Crystal	Symmetry	Method	Formation energy from the elements [eV/atom]	lab value
α-As2Te3	C2/m	r²SCAN+rVV10	-0.01	formation enthalpy = -37.7 kJ/mol (monoclinic, 298.15 K)
monoclinic Cu2ZnSiTe2Se2	C2	DFT-r2SCAN	-0.34	-
Ba2LaWO6	P4/mnc	DFT-r2SCAN	-3.02	-
orthorhombic ZnSiAsP	I2_12_12_1	r²SCAN+rVV10	-0.32	-